Simulation summary

formula	space group	case	functional	remark	average volume per atom [Å³/atom]
tetragonal Al4Co5	I4/mmm	-	HSE12s	doubtful	13
tetragonal Y2BiC2	I4/mmm	-	r2SCAN	-	21
orthorhombic CrCo2	Cmcm	ε_biax = +2% in the (001) plane	MEAM (force field)	-	11
orthorhombic InGa3As2P2	Pmm2	-	r2SCAN	-	23
trigonal Al3PAs2	P-3m1	-	r2SCAN	-	17
CrPd6In	P4/mmm	+1% uniaxial strain along [100]	PBEsol	-	15
trigonal CaCu5As4	P-3m1	-	BLYP	-	19
In7PAs4Sb2	R3m	+1.5% biaxial strain in the (10-10) plane	r2SCAN	-	31
tetragonal Y5CoHg4	P4/mmm	-	r2SCAN	-	24
monoclinic Co3PdTe8	C2/m	-0.8% uniaxial deformation along [010]	PBEsol	-	22
tetragonal Sb2Al2NAs3	P-4m2	-	PBEsol	-	23
rhombohedral MgNi4Ga3	R-3m	under 4 GPa	PET-OMat-S (machine-learned potential)	-	12